fluorine substituting for oxygen in amorphous indium zinc oxide with In:Zn = 1:1 (nearest neighbors of the original O atom: Zn (1.95 Å), In (2.07 Å), Zn (2.08 Å), In (2.14 Å), EF = EC, vs. ½F₂ and ½O₂) was studied in HSE (remark: a learned potential made the glass; not checked against measurements; one site in one model; the ion has left its site, so it's more like an interstitial near a neutral vacancy), where its formation energy (charge -1) equals 1.62 eV. Ru(Me-amd)2(CO) adsorbed on Ru(10-15) (Me-amd: N,N'-dimethylacetamidinate) was studied in r²SCAN+rVV10//rev-vdW-DF2 (remark: the same calculation in rev-vdW-DF2 missed its lab check; some starts fell apart, so it may be short-lived), where its formation energy (against Ru(s), CH4(g), NH3(g), H2O(g) and H2(g)) equals 6.71 eV. CH₃C(N)NC(CH₂)CH₂O on Cu(111) was studied in RPBE//rev-vdW-DF2 (remark: the same calculation in rev-vdW-DF2 missed its lab check), where its formation energy (against CH4(g), H2O(g), NH3(g) and H2(g)) equals 9.63 eV. Within GGA-PBEsol, the W adatom on bcc W(211) (in a larger cell of 165 sites, ideal cut) (remark: not checked against measurements) is found to have a formation energy (against the bulk) of 1.05 eV. Within r²SCAN, Cl on O's site in amorphous InGaZnO4 of low density (5.24 g/cm³) (mean over sites, Fermi level at the conduction band minimum, against ½Cl2 and ½O2) (remark: a learned potential made the glass; not checked against measurements) is found to have a formation energy (charge +1) of 1.24 eV. Mo(CH₂CHCH₂) on Mo(110) was studied in RPBE//rev-vdW-DF2 (remark: the same calculation in rev-vdW-DF2 missed its lab check), where its formation energy (against Mo(s), CH4(g) and H2(g)) equals 3.61 eV. Al(CH₃CH(CH₂)CH₃)3Br on Al-terminated γ-TiAl(110) was studied in r²SCAN+rVV10//rev-vdW-DF2 (remark: the same calculation in rev-vdW-DF2 missed its lab check; the slab's lower magnetic state isn't used), where its formation energy (against Al(s), HBr(g), CH4(g) and H2(g)) equals 6.01 eV. chlorine interstitial defect in a-In-Zn-O, In/Zn = 2/1 (site where the -1 charge state is a chloride anion, Cl coordinated to one Zn at 2.60 Å and two In at 2.62 and 2.86 Å, EF at the conduction band edge, with respect to 1/2 Cl₂) was studied in HSE06 (relaxed in HSE06) (remark: a learned potential made the glass; not checked against measurements; one site in one model; includes a lasting rearrangement of the glass), where its formation energy (charge -1) equals -1.02 eV. Within r²SCAN+rVV10//rev-vdW-DF2, AlCpI adsorbed on Al/Rh-terminated RhAl(110) (remark: the same calculation in rev-vdW-DF2 missed its lab check; some starts fell apart, so it may be short-lived) is found to have a formation energy (against Al(s), CH4(g), HI(g) and H2(g)) of 2.57 eV. CH₂C(O)CHC(CH)O on Pt(111) was studied in r²SCAN+rVV10//rev-vdW-DF2 (remark: the same calculation in rev-vdW-DF2 missed its lab check), where its formation energy (against CH4(g), H2O(g) and H2(g)) equals 6.42 eV. Within HSE, oxygen interstitial close to the amorphous Al₂O₃/amorphous InGaZn₄O₇ interface (d = 5.4 Å from interface 2 into a-Al₂O₃, bonding: 1 O (q = +2), 4 Al (q = -2), EF = VBM of a-InGaZn₄O₇, reference: molecular O₂) (remark: one site in one model; not converged with the cell's size; its depth differs with its charge; not checked against measurements) is found to have a formation energy (charge -2) of 4.78 eV. Within HSE06 (relaxed in HSE06), self-trapped holes (a peroxide at charge +2) in amorphous In-Ga-Zn oxide (In:Ga:Zn = 1:1:2) (on atoms within a few Å of an O site at the top of the valence band, originally bonded to Zn at 1.88 Å, Zn at 1.90 Å, Zn at 1.91 Å, Fermi level at the conduction band minimum, against the perfect film) (remark: a learned potential made the glass; not checked against measurements, and a related check on crystals missed; one site in one model) is found to have a formation energy (charge +1) of 1.88 eV. Ti(N(CH3)2)3Cp adsorbed on N/Ti-terminated TiN(100) was studied in rev-vdW-DF2 (remark: this method missed its lab check), where its formation energy (against Ti(N(CH3)2)3Cp(g)) equals -0.88 eV and its formation energy (against Ti(s), CH4(g), NH3(g) and H2(g)) equals 8.48 eV. RuO₃(OH) surface species on a RuAl(100) slab with aluminum termination was studied in RPBE//rev-vdW-DF2 (remark: the same calculation in rev-vdW-DF2 missed its lab check), where its formation energy (against Ru(s), H2O(g) and H2(g)) equals -0.96 eV. Within HISS, a Ga vacancy near the interface of Al2O3 on GaN(0001) (4.2 Å into the GaN from interface 2, the N face, (000-1), of GaN against Al2O3, at a site bonded to 4 N, Fermi level at the VBM of GaN, against α-Ga) (remark: one site in one model; a hybrid's energy for a metal is a doubtful reference; not checked against measurements) is found to have a formation energy (charge 0) of 8.00 eV, a formation energy (charge -1) of 9.81 eV, a formation energy (charge -2) of 12.06 eV and a formation energy (charge -3) of 14.69 eV. Within optB88-vdW//rev-vdW-DF2, the CHCHNH–NiSi(010) adsorption system (nickel/silicon surface termination, Miller indices in the b < a < c setting) (remark: the same calculation in rev-vdW-DF2 missed its lab check) is found to have a formation energy (against CH4(g), NH3(g) and H2(g)) of 1.37 eV. Within PBEsol on r²SCAN geometries, a neutral nickel monovacancy in nickel monoaluminide (NiAl) [Pm3̄m, No. 221] (element-rich limits at μi = μi(pure element) or where a vacancy formation energy reaches zero, other compounds neglected) (remark: not checked against measurements) is found to have a formation energy (Ni-rich) of 1.12 eV and a formation energy (Al-rich) of 0.00 eV. Within rev-vdW-DF2, CoCl adsorbed on the Co/Si termination of CoSi(100) (remark: this method missed its lab check) is found to have a formation energy (against Co(s), HCl(g) and H2(g)) of -0.84 eV. CCHCHCHC(C)O on Ir(211) was studied in r²SCAN+rVV10//rev-vdW-DF2 (remark: the same calculation in rev-vdW-DF2 missed its lab check), where its formation energy (against CH4(g), H2O(g) and H2(g)) equals 6.62 eV. Mo/N-terminated β-Mo₂N(001) with adsorbed Mo(HBr)(NH)Br was studied in r²SCAN+rVV10//rev-vdW-DF2 (remark: the same calculation in rev-vdW-DF2 missed its lab check; the program warned about an electronic state), where its formation energy (against Mo(s), HBr(g), NH3(g) and H2(g)) equals -2.38 eV. Within rev-vdW-DF2, NH₂ on Rh(211) (remark: this method missed its lab check) is found to have a formation energy (against NH3(g) and H2(g)) of -0.99 eV. Within HSE06 (relaxed in HSE06), fluorine substituting for oxygen in amorphous indium zinc oxide with In:Zn = 1:3 (site average, EF at the conduction-band edge, referenced to ½F₂ and ½O₂) (remark: a learned potential made the glass; not checked against measurements; the sites that gave a value needn't be typical; some sites trap no further electrons; some of its traps are shallow in r2SCAN, and may ionise in a larger cell) is found to have a formation energy (charge -1) of 1.35 eV. Within HSE06 (relaxed in HSE06), substitutional Cl at the O site in a-InGaZnO with In:Ga:Zn = 10:1:1 (site average, EF at the conduction-band edge, referenced to ½Cl₂ and ½O₂) (remark: a learned potential made the glass; not checked against measurements; the sites that gave a value needn't be typical; some sites trap no further electrons; some of its traps are shallow in r2SCAN, and may ionise in a larger cell) is found to have a formation energy (charge -1) of 2.96 eV. CH₂CHCH adsorbed on the Co/Si termination of CoSi₂(110) was studied in RPBE//rev-vdW-DF2 (remark: the same calculation in rev-vdW-DF2 missed its lab check), where its formation energy (against CH4(g) and H2(g)) equals 3.25 eV.